When Mn_Pt^{0} in cubic MnCoPtZn [F-43m] (32-site supercell, all Δμ = 0 relative to the elemental phases) is calculated with DFT (PBEsol), the E_form is 1.86 eV. We ran HSE06 hybrid DFT on the (11-20) surface of rhombohedral lead metastannate (PbSnO3) [R-3] (10.9 Å thick layer) and found that its EA is 2.72 eV. We ran r2SCAN meta-GGA on the (11-20) surface of Mn2Fe5Co [P-6m2] (6.1 Å film) (remark: doubtful) and found that its work function φ is 3.78 eV. When Al2In2SbTe3 [Imm2] is calculated with WC, the density of states N(E) averaged over approximately EF ± 0.4 eV is 0.345 states/eV per atom.